Simulation summary

Within r²SCAN, a random alloy of SrHf$_{0.75}$Sn$_{0.25}$O$_{3}$ (#140) (remark: The cell didn't keep the structure that is given, since the atoms of one kind of site moved 0.32 Å together, so its values are those of a distorted form) is found to have a mixing energy of -8.8 meV/atom, an interaction parameter of -0.234 eV per shared site, a density of 7.32 g/cm³ and a volume above Vegard's law of 0.1 %.
Within r²SCAN, a random alloy of Ta$_{0.5}$Nb$_{0.5}$ON (#14) is found to have a mixing energy of 0.1 meV/atom, an interaction parameter of 0.001 eV per shared site, a density of 8.64 g/cm³ and a volume above Vegard's law of 0.0 %.
Within r²SCAN, a random alloy of NbSbO$_{5}$ (#15) is found to have a mixing energy of -13.1 meV/atom, an interaction parameter of -0.184 eV per shared site, a density of 5.93 g/cm³ and a volume above Vegard's law of -0.1 %.
A random alloy of Fe$_{0.5}$Rh$_{1.5}$MnAl (#225) was studied in r²SCAN, where its mixing energy equals 26.7 meV/atom, its interaction parameter equals 0.284 eV per shared site, its net spin moment equals 0.00 μB/atom, its density equals 8.20 g/cm³ and its volume above Vegard's law equals -0.9 %.
Within r2SCAN+rVV10, a random alloy of In$_{0.246}$Al$_{0.754}$P (#216) is found to have a mixing energy of 8.2 meV/atom, an interaction parameter of 0.088 eV per shared site, a density of 3.07 g/cm³ and a volume above Vegard's law of -0.4 %.
Within r²SCAN, a random alloy of B$_{0.933}$Cr$_{0.067}$As (#216) is found to have a mixing energy of 71.3 meV/atom, an interaction parameter of 2.290 eV per shared site, a net spin moment of 0.10 μB/atom, a density of 5.17 g/cm³ and a volume above Vegard's law of 0.2 %.
A random alloy of BeS0.754Se0.246 (F-43m) was studied in r²SCAN, where its mixing energy equals 10.1 meV/atom, its interaction parameter equals 0.109 eV per shared site, its density equals 2.90 g/cm³ and its volume above Vegard's law equals 0.0 %.
A random alloy of CuIn0.233Rh0.767O2 (R-3m) was studied in r²SCAN, where its mixing energy equals 3.5 meV/atom, its interaction parameter equals 0.078 eV per shared site, its density equals 6.89 g/cm³ and its volume above Vegard's law equals -0.1 %.